Computed values

r2SCANh run on orthorhombic ZnHg3Se4 (Amm2) (remark: doubtful: it includes the strain energy of another functional's geometry) finished: E_mix (ref. HgSe and ZnSe, both P42/mnm) = 21.16 meV/atom
r2SCANh run on ZnHgSe2 (Cmmm) (remark: doubtful: it includes the strain energy of another functional's geometry) finished: E_mix (ref. HgSe and ZnSe, both P42/mnm) = 15.47 meV/atom